First-principles data

formula; case; theory; remark; ¹⁷O C_Q [MHz]
amorphous InGaZnO₄ (a-InGaZnO₄); O atom (bonded to 2 In and 2 Zn at 1.87 to 2.30 Å), defect-free, quenched sample 8; r2SCAN with semicore states; "such values missed their lab check; a learned potential made the glass"; -2.56